| Crystal | Space group | Functional | Result |
|---|---|---|---|
| trigonal CaScNi2Ge2 (calcium scandium nickel germanide) | P-3m1 | r²SCAN | size of the Sc NMR quadrupolar coupling CQ 10.4 MHz; highest nuclear quadrupole resonance frequency of scandium 2.23 MHz; electric field gradient Vzz at Ni 4.38 ×10²¹ V/m²; asymmetry parameter of the electric field gradient at Ni 0.00; size of the Ni NMR quadrupolar coupling CQ 17.2 MHz; highest nuclear quadrupole resonance frequency of nickel 8.59 MHz |
| Pt3BBi | C2/m | r²SCAN | size of the Bi NMR quadrupolar coupling CQ 341 MHz; highest nuclear quadrupole resonance frequency of bismuth 54.4 MHz |
| hexagonal Ca3Be6B5O16F | P63/m | r²SCAN | size of the Be NMR quadrupolar coupling CQ 0.278 MHz; highest nuclear quadrupole resonance frequency of beryllium 0.142 MHz; electric field gradient Vzz at F -2.13 ×10²¹ V/m²; asymmetry parameter of the electric field gradient at F 0.00 |
| orthorhombic Ba4OSe2S | Imma | r2SCAN+rVV10 | size of the S NMR quadrupolar coupling CQ 1.60 MHz; highest nuclear quadrupole resonance frequency of sulfur 0.892 MHz |
| U2Co2In | P4/mbm | r²SCAN | size of the In NMR quadrupolar coupling CQ 149 MHz; highest nuclear quadrupole resonance frequency of indium 24.9 MHz |
| CsZnFe2Cl8 | C2/m | r2SCAN+U+rVV10 | size of the Zn NMR quadrupolar coupling CQ 5.26 MHz; highest nuclear quadrupole resonance frequency of zinc 1.53 MHz; electric field gradient Vzz at Fe 10.4 ×10²¹ V/m²; asymmetry parameter of the electric field gradient at Fe 0.35 |
| CaAu5Zn2 | Immm | r²SCAN | size of the Zn NMR quadrupolar coupling CQ 16.4 MHz; highest nuclear quadrupole resonance frequency of zinc 4.83 MHz |
| orthorhombic La3RuBi intermetallic | Pnma | r2SCAN+rVV10 | size of the Bi NMR quadrupolar coupling CQ 38.3 MHz; highest nuclear quadrupole resonance frequency of bismuth 6.08 MHz |
| rhombohedral zinc triflate | R-3 | r2SCAN+rVV10 | size of the O NMR quadrupolar coupling CQ 7.97 MHz; highest nuclear quadrupole resonance frequency of oxygen 2.37 MHz; electric field gradient Vzz at F 27.7 ×10²¹ V/m²; asymmetry parameter of the electric field gradient at F 0.02 |
| rhombohedral AlBiO3 | R3c | r²SCAN | size of the Al NMR quadrupolar coupling CQ 1.54 MHz; highest nuclear quadrupole resonance frequency of aluminum 0.462 MHz; electric field gradient Vzz at O -2.61 ×10²¹ V/m²; asymmetry parameter of the electric field gradient at O 0.36; size of the O NMR quadrupolar coupling CQ 1.62 MHz; highest nuclear quadrupole resonance frequency of oxygen 0.474 MHz |
| LaIr3Ge2 | P6/mmm | r²SCAN | size of the Ge NMR quadrupolar coupling CQ 34.0 MHz; highest nuclear quadrupole resonance frequency of germanium 5.67 MHz |
| orthorhombic Ni8Zn2As (nickel zinc arsenide) | Immm | r²SCAN | size of the As NMR quadrupolar coupling CQ 79.1 MHz; highest nuclear quadrupole resonance frequency of arsenic 39.5 MHz |